Te2Se, sheet, two layers, turned 180°, Te over Se / HSE12s (remark: doubtful) / ionisation energy 5.85 eV